Calculated properties

VZn2Ga (C2/m)
functional: PET-OMat-S (machine-learned potential)
volume: 14.2 Å³ per atom

triclinic Nb2VFe3Ir3Ni3 (No. 2)
functional: r2SCAN
remark: doubtful
density: 12.21 g/cm³
mean distance to the nearest neighbour: 2.612 Å
lattice constant a: 5.293 Å
lattice constant b: 5.293 Å
lattice constant c: 6.481 Å
mean distance from V to its 12 nearest neighbours: 2.627 Å

tetragonal NbVPd2 (No. 123)
functional: PBEsol
volume: 14.7 Å³ per atom

Y3AsS2 (P-3m1)
functional: r2SCAN
resistivity from phonons at 300 K (in the basal plane): 26.21 μΩ cm
resistivity from phonons at 300 K (along c): 26.55 μΩ cm
electron-phonon coupling constant λ: 0.467
electrons' mean free path at 300 K: 6.337 nm